{"formula": "silver zinc gallium sulfide AgZnGaS₃", "sg": "Cm, no. 8", "xc": "PBEsol", "enthalpy of formation [eV atom⁻¹]": -0.61}